Simulation summary

We ran DFT-r2SCAN on Co3 Ge4 Ir1 [C2/m] and found that its θD^el is 401.4 K.